Calculated properties

formula; symmetry; system; theory; average DOS within approximately ±0.2 eV of the Fermi level [states/eV per atom]
Sr2CuGa; No. 160; (11-20) slab, d_slab = 8.7 Å; PBEsol; 0.905